DFT results

Crystal & Space group & Case & Theory & Result \\
\hline
TiVO$_4$ & Pmc2$_1$, No. 26 & (010) face, t$_{film}$ = 8.7 Å & HSE06 & electron affinity χ 4.7 eV \\
HfPtS2Se2 & P-3m1 & neutral Pt-on-S antisite, 24-atom cell & r²SCAN+rVV10 & average displacement of first-nearest-neighbor atoms away from the defect site -0.090 Å; largest displacement magnitude among host-lattice atoms 0.137 Å \\
CaLa$_2$Ag$_6$ & P6/mmm, No. 191 & (10$\bar{1}$0) face, t$_{film}$ = 21.4 Å & r²SCAN & D(E) averaged from about 0.2 eV below to about 0.2 eV above E$_F$ 0.669 states/eV per atom \\
Ti8AgPdZn2 & I4/mmm & - & WC & D(E) averaged from about 0.4 eV below to about 0.4 eV above E$_F$ 0.786 states/eV per atom \\
Sn$_3$GeS$_4$Se$_4$ & - & neutral selenium vacancy (V$_{Se}$) (site 1 of 4) in a sheet, supercell of 36 atoms & r²SCAN & electron affinity χ 5.1 eV \\
Sn2PtSe6 & P-31m & - & r²SCAN+rVV10 & mean atomic volume 25 Å^3/atom \\
Pb4CdSe2STe2 & Cm & - & HSE06 & calculated E$_{gap}$ 1.0 eV \\
L12 Pt3In & Pm-3m & Bi substituting for In, 1 in 8 & HSE06 & D(E) averaged from about 0.4 eV below to about 0.4 eV above E$_F$ 0.519 states/eV per atom \\